Crystal; Symmetry; System; experiment; Theory; Result
ScAl3N4; Amm2; C2 order; -; DFT (r2SCAN); "onset of the high-absorption region (α ≥ 10/μm) 4.519 eV; reflectivity R(λ = 589 nm) 15.56 %; n at 589 nm 2.303; k (589 nm) 0.000; n at 193 nm 2.313; k (193 nm) 1.430"
AuS2Cl; C2221; -0.5% uniaxial strain along [100]; -; HSE06+D3; "onset of the high-absorption region (α ≥ 10/μm) 1.992 eV; reflectivity R(λ = 589 nm) 36.86 %; n at 589 nm 3.895; k (589 nm) 0.845; n at 193 nm 2.091; k (193 nm) 0.853"
β-CsPbBr3; -; -; -; DFT (r2SCAN); "onset of the high-absorption region (α ≥ 10/μm) 3.223 eV; reflectivity R(λ = 589 nm) 14.35 %; n at 589 nm 2.220; k (589 nm) 0.002; n at 193 nm 1.607; k (193 nm) 0.548"
Ag3CuS2; I4_1/a; +0.8% isotropic strain within the (001) plane; -; hybrid DFT (HSE06); "onset of the high-absorption region (α ≥ 10/μm) 2.659 eV; reflectivity R(λ = 589 nm) 28.58 %; n at 589 nm 3.295; n at 193 nm 1.978; k (193 nm) 1.750"
Hf4ZrTiN4O6; Cm; -; -; DFT (PBEsol); "onset of the high-absorption region (α ≥ 10/μm) 2.611 eV; reflectivity R(λ = 589 nm) 22.35 %; n at 589 nm 2.793; k (589 nm) 0.000; n at 193 nm 2.338; k (193 nm) 1.393"
M'-LuTaO4; P2/c; -0.75% biaxial strain in the (010) plane; -; DFT (PBEsol); "onset of the high-absorption region (α ≥ 10/μm) 4.542 eV; reflectivity R(λ = 589 nm) 16.33 %; n at 589 nm 2.356; k (589 nm) 0.000; n at 193 nm 2.406; k (193 nm) 1.072"
GeHfO3; P4mm; -; -; sX-LDA; "onset of the high-absorption region (α ≥ 10/μm) 4.295 eV; reflectivity R(λ = 589 nm) 16.08 %; n at 589 nm 2.339; k (589 nm) 0.000; n at 193 nm 3.071; k (193 nm) 1.276"
Cd5S4Se; I4/m; under uniaxial strain of -2% in the [001] direction; -; hybrid DFT (HSE06); "onset of the high-absorption region (α ≥ 10/μm) 3.218 eV; reflectivity R(λ = 589 nm) 24.59 %; n at 589 nm 2.967; k (589 nm) 0.004; n at 193 nm 1.639; k (193 nm) 2.034"
SbInO3; Pnma; -; -; hybrid DFT (HSE06); "onset of the high-absorption region (α ≥ 10/μm) 3.590 eV; reflectivity R(λ = 589 nm) 15.96 %; n at 589 nm 2.330; k (589 nm) 0.000; n at 193 nm 2.603; k (193 nm) 1.107"
CuCNSe; P6_3mc; -; -; DFT (r2SCAN); "onset of the high-absorption region (α ≥ 10/μm) 3.379 eV; reflectivity R(λ = 589 nm) 17.34 %; n at 589 nm 2.427; k (589 nm) 0.000; n at 193 nm 1.744; k (193 nm) 0.686"
tetragonal YNbO4; -; -1% isotropic strain within the (001) plane; -; DFT (r2SCAN); "onset of the high-absorption region (α ≥ 10/μm) 4.812 eV; reflectivity R(λ = 589 nm) 14.56 %; n at 589 nm 2.234; k (589 nm) 0.000; n at 193 nm 2.522; k (193 nm) 0.829"
alpha-SnSe; -; -; refractive index = 3.595 (extrapolated to infinite wavelength); GAM; "onset of the high-absorption region (α ≥ 10/μm) 1.467 eV; reflectivity R(λ = 589 nm) 49.75 %; n at 589 nm 4.761; k (589 nm) 2.170; n at 193 nm 0.875; k (193 nm) 2.024"
4H-ZnS; P6_3mc; -0.5% isotropic strain within the (11-20) plane; unstrained ZnS (β, F-43m): refractive index = 2.3 (300 K); DFT (PBEsol); "onset of the high-absorption region (α ≥ 10/μm) 3.648 eV; reflectivity R(λ = 589 nm) 22.14 %; n at 589 nm 2.778; k (589 nm) 0.007; n at 193 nm 2.371; k (193 nm) 2.200"
La2MoO6; I-42m; under 12 GPa pressure; -; hybrid DFT (HSE06); "onset of the high-absorption region (α ≥ 10/μm) 5.524 eV; reflectivity R(λ = 589 nm) 12.22 %; n at 589 nm 2.075; k (589 nm) 0.000; n at 193 nm 2.234; k (193 nm) 0.973"
Pb2Sn2STe3; P4mm; -; -; v2-sregTM; "onset of the high-absorption region (α ≥ 10/μm) 1.102 eV; reflectivity R(λ = 589 nm) 60.46 %; n at 589 nm 5.188; n at 193 nm 1.119; k (193 nm) 1.781"
GeTiO3; P4mm; lattice fixed to that of GeZrO3; -; HLE17; "onset of the high-absorption region (α ≥ 10/μm) 2.799 eV; reflectivity R(λ = 589 nm) 18.40 %; n at 589 nm 2.503; k (589 nm) 0.000; n at 193 nm 2.300; k (193 nm) 1.575"